First-principles data

Calculations on MgZnO2 (Pmc21) with Al replacing 12.5% of the Zn atoms, i.e. 2.6×10²¹ Al atoms per cm³ (ordered alloy supercell, periodic charge-neutral doping, pristine r2SCAN lattice constants, SOC not included) with r2SCAN (remark: the same calculation in HSE06 missed its lab check) yield a theoretical dopant-induced band-gap change ΔE_g between host-derived band edges of -0.002 eV.

Calculations on InSb (F-43m) with Be on 1.56% of the In sites (2.3×10²⁰ cm⁻³) (periodic array of neutral dopants, at the undoped r2SCAN+rVV10 lattice, no spin-orbit coupling) with LAK on r2SCAN geometries (remark: the same calculation in HSE06 missed its lab check) yield a theoretical dopant-induced band-gap change ΔE_g between host-derived band edges of 0.006 eV.

With r2SCAN, we obtain for P63mc AlN containing 1.3×10²¹ cm⁻³ of Y_Al substitutional defects (2.78% of Al sites) (neutral dopants on a regular lattice, r2SCAN cell of the dopant-free crystal, SOC off) (remark: the same calculation in HSE06 missed its lab check; other states lie between the host-like edges) a theoretical dopant-induced band-gap change ΔE_g between host-derived band edges of 0.005 eV.

Calculations on GaN (space group P6_3mc) doped with 6.1×10²⁰ cm⁻³ of Al replacing 1.39% of the Ga atoms (neutral dopants on a regular lattice, r2SCAN cell of the dopant-free crystal, SOC off) with r2SCAN (remark: the same calculation in HSE06 missed its lab check) yield a theoretical dopant-induced band-gap change ΔE_g between host-derived band edges of 0.024 eV.

Calculations on heavily oxygen-doped SiGe (F-43m, 1.5×10²¹ dopant atoms/cm³ on 6.25% of the silicon sites) (ordered alloy, periodic array of neutral dopants, at the undoped r2SCAN lattice, site symmetry mm2, no spin-orbit coupling) with TASK on r2SCAN geometries (remark: not checked against measurements; the host is distorted throughout the cell; another form is close in energy, and other methods may prefer it; other states lie between the host-like edges) yield a theoretical dopant-induced band-gap change ΔE_g between host-derived band edges of 0.520 eV.

Calculations on cubic BN (F-43m) with O at 6.25% of the N positions and a dopant density of 5.3 × 10²¹ /cm³ (neutral dopants on a regular lattice, r2SCAN cell of the dopant-free crystal, SOC off) with HSE06 on r2SCAN geometries (remark: this method missed its lab check) yield a theoretical dopant-induced band-gap change ΔE_g between host-derived band edges of -0.082 eV.

Calculations on Te-site-doped 2H-MoTe2 (P63/mmc) with an atomic ratio S/(Te + S) of 2.08% (5.4×10²⁰ cm⁻³) (layered bulk, neutral dopants in a periodic supercell, undoped r2SCAN+rVV10 lattice parameters, without SOC) with TASK on r2SCAN+rVV10 geometries (remark: the same calculation in HSE06 missed its lab check) yield a theoretical dopant-induced band-gap change ΔE_g between host-derived band edges of -0.020 eV.

Calculations on R3m InGaZnO4 with H substituted for 1% of the O atoms (4.9×10²⁰ cm⁻³) (layered crystal, Ga and Zn never sharing a layer, neutral dopant supercell, site bonded to 1 Ga and 3 Zn, cell not relaxed after doping (undoped r2SCAN lattice), no spin-orbit) with r2SCAN (remark: the same calculation in HSE06 missed its lab check) yield a theoretical dopant-induced band-gap change ΔE_g between host-derived band edges of 0.087 eV.

Calculations on InGaZnO4 (R3m) with Sb on 11.1% of the Zn sites (1.4×10²¹ cm⁻³) (crystal with Ga and Zn in separate layers, periodic array of neutral dopants, at the undoped r2SCAN lattice, site symmetry m, no spin-orbit coupling) with LAK on r2SCAN geometries (remark: the same calculation in HSE06 missed its lab check; another form is close in energy, and other methods may prefer it) yield a theoretical dopant-induced band-gap change ΔE_g between host-derived band edges of 0.711 eV.

Calculations on GaN (P63mc) with Y on 6.25% of the Ga sites (2.7×10²¹ cm⁻³) (periodic array of neutral dopants, at the undoped r2SCAN lattice, no spin-orbit coupling) with TASK on r2SCAN geometries (remark: the same calculation in HSE06 missed its lab check) yield a theoretical dopant-induced band-gap change ΔE_g between host-derived band edges of 0.158 eV.

With LAK on r2SCAN geometries, we obtain for Zn2SnO4 (P4122):Hf_Zn 6.25%, 1.5×10²¹ cm⁻³ (periodically repeated neutral dopants, site with 6 O neighbors and point symmetry 2, r2SCAN lattice constants of the pristine host, no SOC) (remark: the same calculation in HSE06 missed its lab check; another form is close in energy, and other methods may prefer it) a theoretical dopant-induced band-gap change ΔE_g between host-derived band edges of 0.010 eV.

Calculations on heavily doped AlAs (F-43m) with 1.56% substitution of As by C ([C] = 3.4×10²⁰ cm⁻³) (neutral dopants on a regular lattice, r2SCAN cell of the dopant-free crystal, SOC off) with r2SCAN (remark: the same calculation in HSE06 missed its lab check) yield a theoretical dopant-induced band-gap change ΔE_g between host-derived band edges of -0.015 eV.

With HSE06 on r2SCAN geometries, we obtain for MgZnO2 (Pmc21) with Ta replacing 6.25% of the Mg atoms, i.e. 1.3×10²¹ Ta atoms per cm³ (ordered alloy, periodic array of neutral dopants, at the undoped r2SCAN lattice, site symmetry 1, no spin-orbit coupling) (remark: this method missed its lab check; another form is close in energy, and other methods may prefer it) a theoretical dopant-induced band-gap change ΔE_g between host-derived band edges of 0.369 eV.

Calculations on cubic SrTiO3 (Pm-3m) with Ge at 12.5% of the Ti positions and a dopant density of 2.1 × 10²¹ /cm³ (neutral dopants on a regular lattice, r2SCAN cell of the dopant-free crystal, SOC off) with HSE06 on r2SCAN geometries (remark: this method missed its lab check) yield a theoretical dopant-induced band-gap change ΔE_g between host-derived band edges of 0.045 eV.

With r2SCAN, we obtain for heavily nitrogen-doped InP (F-43m, 1.2×10²¹ dopant atoms/cm³ on 6.25% of the phosphorus sites) (ordered neutral dopants, r2SCAN+rVV10 lattice parameters of the pristine host, spin-orbit coupling neglected) (remark: the same calculation in HSE06 missed its lab check) a theoretical dopant-induced band-gap change ΔE_g between host-derived band edges of -0.539 eV.

With r2SCAN on r2SCAN+rVV10 geometries, we obtain for Te-site-doped 2H-MoTe2 (P63/mmc) with an atomic ratio S/(Te + S) of 1% (2.6×10²⁰ cm⁻³) (layered bulk, neutral dopants in a periodic supercell, undoped r2SCAN+rVV10 lattice parameters, without SOC) (remark: the same calculation in HSE06 missed its lab check) a theoretical dopant-induced band-gap change ΔE_g between host-derived band edges of -0.002 eV.

Calculations on β-Ga2O3 (C2/m) with P on 8.33% of the Ga sites (3.2×10²¹ cm⁻³) (periodic array of neutral dopants, site beside 4 O, at the undoped r2SCAN lattice, site symmetry m, no spin-orbit coupling) with TASK on r2SCAN geometries (remark: not checked against measurements; another form is close in energy, and other methods may prefer it; other states lie between the host-like edges) yield a theoretical dopant-induced band-gap change ΔE_g between host-derived band edges of 0.512 eV.

With LAK on r2SCAN geometries, we obtain for MgZnO2 (Pmc21) with Zr replacing 6.25% of the Mg atoms, i.e. 1.3×10²¹ Zr atoms per cm³ (ordered alloy supercell, periodic charge-neutral doping, pristine r2SCAN lattice constants, SOC not included) (remark: the same calculation in HSE06 missed its lab check) a theoretical dopant-induced band-gap change ΔE_g between host-derived band edges of -0.025 eV.

Calculations on InAlP2 (P-4m2) doped with germanium to 6.8×10²⁰ cm⁻³ (6.25% of the aluminum sites) (ordered alloy supercell, periodic charge-neutral doping, pristine r2SCAN lattice constants, SOC not included) with r2SCAN (remark: not checked against measurements; other states lie between the host-like edges) yield a theoretical dopant-induced band-gap change ΔE_g between host-derived band edges of -0.006 eV.

Calculations on MgZnO2 (Pmc21) with In replacing 12.5% of the Zn atoms, i.e. 2.6×10²¹ In atoms per cm³ (ordered alloy supercell, periodic charge-neutral doping, pristine r2SCAN lattice constants, SOC not included) with LAK on r2SCAN geometries (remark: the same calculation in HSE06 missed its lab check) yield a theoretical dopant-induced band-gap change ΔE_g between host-derived band edges of -0.277 eV.

Calculations on heavily beryllium-doped GaSb (F-43m, 1.1×10²¹ dopant atoms/cm³ on 6.25% of the gallium sites) (ordered neutral dopants, r2SCAN+rVV10 lattice parameters of the pristine host, spin-orbit coupling neglected) with HSE06 on r2SCAN geometries (remark: this method missed its lab check) yield a theoretical dopant-induced band-gap change ΔE_g between host-derived band edges of 0.047 eV.